Computed values

SevenNet-0+D3(BJ) (machine-learned potential) run on (010)-oriented γ-tellurium dioxide surface in P2₁2₁2₁, 5.1 Å thick finished: surface energy = 0.55 J/m²
revPBE run on (100)-oriented BeGeP₄SnZn surface in I4̄, 13.5 Å thick (remark: doubtful: it includes the strain energy of another functional's geometry) finished: surface energy = 0.92 J/m²
revPBE run on (101̄0)-oriented Hg₂Na surface in P6/mmm, 4.5 Å thick finished: surface energy = 0.55 J/m²
r2SCAN meta-GGA run on lithium metaborate (LiBO₂) in P2₁/c, (010) surface plane, 6.6 Å thick finished: surface energy = 0.70 J/m²